According to rev-vdW-DF2, Mo(N(CH$_{3}$)$_{2}$)4* → Mo(CH$_{3}$NCH$_{2}$)(N(CH$_{3}$)$_{2}$)3* + H* on C-precovered Mo(110) (9.1 C/nm²) (surface cell area 1.75 nm²) (remark: this method missed its lab check on clean surfaces' barriers; the layer has a lower arrangement that the search missed; the surface itself rearranges; counts from the reactant's rearranged layer; may include a further rebuilding of the surface; the clean surface's value is doubtful; the clean surface's cell may differ in width) has a ΔE$_{TS}$ relative to the clean surface (gas-phase reference for both) of -0.23 eV.
At the optB88-vdW//rev-vdW-DF2 level, the reaction Ru(EtCp)(dmpd)* → Ru(EtCp)* + dmpd* on Ru(0001) precovered with 1.3 (EtCp) per nm² (1.59 nm² cell, dmpd: 2,4-dimethylpentadienyl) (remark: the same calculation in rev-vdW-DF2 missed its lab check on clean surfaces' barriers; only an estimate, as no saddle converged; the clean surface's value is doubtful; it binds differently on the clean surface) shows a ΔE$_{TS}$ relative to the clean surface (gas-phase reference for both) of 1.57 eV.
According to rev-vdW-DF2, the reaction NH3* → NH2* + H* on Rh(111) precovered with 1.9 (Cp) per nm² (1.57 nm² cell) (remark: this method missed its lab check on clean surfaces' barriers; the clean surface's cell may differ in width) has a ΔE$_{TS}$ relative to the clean surface (gas-phase reference for both) of 0.15 eV.